Simulation summary

We ran DFT (PBEsol) on EuCdZnP2 [P3m1] (+1.5% biaxial strain in the (11-20) plane) (remark: doubtful) and found that its average DOS within approximately ±0.2 eV of the Fermi level is 0.331 states/eV per atom and its spin polarization near the Fermi level is 86.02 %.

We ran DFT (PBE) on VSiC2 [P3m1] (spins alternating (10-10) planes) and found that its average DOS within approximately ±0.4 eV of the Fermi level is 0.559 states/eV per atom, its maximum local spin moment is 0.000 Bohr magnetons and its energy relative to the ferromagnetically initialized configuration is 9.68 meV per V atom.

When tetragonal ordered SrHf0.5Ti0.5O3 [P4/mmm] (uniaxial strain ε = +0.5% along [100]) is calculated with r2SCAN meta-GGA (remark: doubtful), the directionally averaged hole effective mass (harmonic mean) is 1.246 m₀.

We ran DFT (PBEsol) on hexagonal Ni7AuIn4 [P-6m2] (pressurized to 4 GPa) and found that its lattice parameter a is 4.292 Å, its lattice parameter c is 10.43 Å, its ρ_calc is 10.65 g/cm³, its mean distance to the closest neighbouring atom is 2.498 Å, its shortest Ni–neighbor distance in the first coordination shell is 2.478 Å and its longest Ni–neighbour distance in the first coordination sphere is 2.847 Å.

We ran DFT (PBE) on hexagonal NiO [P63/mmc] and found that its ρ_calc is 6.677 g/cm³, its mean distance to the closest neighbouring atom is 2.104 Å, its lattice parameter a is 2.913 Å, its lattice parameter c is 5.054 Å and its mean Ni-site bond distance (CN = 6) is 2.104 Å. In the lab, NiO (fcc, Fm-3m) shows a density of 6.72 g/cm³.

We ran MACE-MPA-0 (machine-learned potential) on monoclinic ordered CaBr1.5Cl0.5 [Pm] (uniaxial strain ε = -1.2% along [001]) and found that its volume is 33.2 Å^3/atom.

We ran DFT (PBEsol) on BeCd2MgSe4 [Pmm2] and found that its volume is 24.5 Å^3/atom.

When tetragonal ordered SnS0.2Se0.2Te0.6 [I4mm] (biaxial ε∥ = +2%, (110) plane) is calculated with DFT (PBE), the lattice parameter a is 4.470 Å, the lattice parameter c is 32.00 Å, the ρ_calc is 5.651 g/cm³, the mean distance to the closest neighbouring atom is 2.919 Å, the shortest Se–neighbor distance in the first coordination shell is 2.790 Å and the longest Se–neighbour distance in the first coordination sphere is 3.477 Å.